First-principles data

## zinc blende BN, H_i defect, charge 0, spin 1/2, about C3v symmetry, nucleus: H with 1 N at 1.05 Å and 1 B at 1.31 Å, part of the defect, 1.31 Å from the atom with the most spin
DFT-HSE06 results
¹H HFC Axx (principal value of smallest magnitude): -40.9 MHz
¹H A-tensor principal component of second-largest magnitude: -40.9 MHz
largest-magnitude principal value of the ¹H hyperfine tensor: 127 MHz

## polar o-HfO2 co-doped with cation-site Nb (6.25%) and anion-site N (3.12%), σ = 0, one Hf30Nb2O62N2 SQS supercell, coherent polarization reversal with polar/spacer layer exchange
r²SCAN+rVV10 results
average displacement of the anions with respect to the cations: 0.572 Å
mean effective charge of an anion over its switching displacement: -1.98 e

## free pair of neutral beryllium and tungsten atoms, pair potential normalized to the Coulomb repulsion of the bare nuclei, lowest electronic state obtained
scalar-relativistic r²SCAN results
remark: not checked against measurements
screening function Φ(R = 0.15 Å): 0.308
screening function Φ(R = 0.2 Å): 0.226
screening function Φ(R = 0.25 Å): 0.171
screening function Φ(R = 0.3 Å): 0.134
screening function Φ(R = 0.35 Å): 0.107
screening function Φ(R = 0.4 Å): 0.0853

## V_Si near the interface of 4H-SiC with SiO2 on both polar c-plane faces, SiO2 on Si-face 4H-SiC(0001), interface 1, 3.2 Å deep in the 4H-SiC, site with 4 C neighbours
DFT-HSE06 results
remark: one site in one model; a metastable level; the defect moves or rebonds away from this site; this method missed its lab check; includes rebonding
ε_vert(+1 → 0) − E_VBM of 4H-SiC: 2.66 eV
lattice relaxation energy following the vertical +1 → 0 transition: 0.36 eV
ε_vert(0 → +1) − E_VBM of 4H-SiC: 1.22 eV
lattice relaxation energy following the vertical 0 → +1 transition: 1.08 eV
total mass-weighted displacement, +1/0: 11.6 amu^½ Å